La2Rh4Ga3Al [No. 115]; r2SCAN meta-GGA; real part of the dielectric function at 633 nm: 0.65; ε″(633 nm): 18
IrAl4Ge [No. 141]; r2SCAN meta-GGA; real part of the dielectric function at 633 nm: 11; ε″(633 nm): 13
Zr2RhPd5 [Pbam]; r2SCAN meta-GGA; real part of the dielectric function at 633 nm: 28; ε″(633 nm): 40
La6AsSe3S2 [No. 12]; r²SCAN+rVV10; real part of the dielectric function at 633 nm: 0.09; ε″(633 nm): 1.9